Calculated properties

crystal, system, method, "shortest O–Ru distance between the molecule and the surface (O in the molecule, Ru in the surface) [Å]", z-position of the precursor Ru relative to the top heavy atom of the undisturbed layer [Å], net Bader charge of the adsorbed molecule [e]
bare Ru(0001) surface, "RuO4 adsorbed on a full inhibitor layer of butanal (bound by butanal → C4H7O* + ½ H2; 3.8 per nm²), less one molecule per cell,, surface cell area 1.57 nm²", r²SCAN+rVV10, 1.91, -1.6, -1.44